Simulation summary

Within HSE06 on r²SCAN geometries, an O atom (bonded to 2 In and 1 Ga at 1.93 to 2.19 Å) in amorphous InGaZnO₄ (a-InGaZnO₄) (defect-free, melt-quenched sample 4) (remark: such values missed their lab check; a learned potential made the glass) is found to have a quadrupole coupling C_Q of ¹⁷O of 4.40 MHz.